## Mo(110) (bare) versus SiOCH, represented by methylated amorphous SiO₂ with 2.8 Si–CH₃ and 1.4 OH per nm², initial uptake of bis(ethylbenzene)molybdenum with no inhibitor, precursor supplied at 10 Pa
transition-state theory on optB88-vdW//r2SCAN+rVV10 (no better than guessing on published processes) results
remark: r2SCAN+rVV10 missed its lab check on sticking probabilities; first steps on ideal surfaces, not a film's selectivity; one patch of a glass that a learned potential made; the limits are for a further step that takes 1 s or no time; the slab may have a lower form; this approach missed its lab check on selectivity; uptake on Mo(110) may be too high; uptake on SiOCH may be too low
lower limit of log10 r_uptake(Mo(110)) − log10 r_uptake(SiOCH) at 250 °C: 8.7
lower limit of log10 r_uptake(Mo(110)) − log10 r_uptake(SiOCH) at 350 °C: 8.1
upper limit of log10 of the uptake rate on Mo(110) over that on SiOCH at 250 °C: 12.1
upper limit of log10 of the uptake rate on Mo(110) over that on SiOCH at 350 °C: 13.2